Simulation summary

crystal & method & remark & result \\
\hline
orthorhombic ScGe(010)/cubic ScPtSb(110) stack, coincidence cell 2 & r²SCAN+rVV10 & this method failed a lab check: work of separation & work of separation 1.76 J/m2 \\
Si0.71875Ge0.28125/Si0.25Ge0.75 on Si(110) & HSE06 + SOC & - & conduction band offset Ec(second layer) − Ec(first layer) 0.0546 eV; valence band offset Ev(first layer) − Ev(second layer) -0.502 eV; calculated bandgap of the first layer 0.876 eV; calculated bandgap of the second layer 0.428 eV \\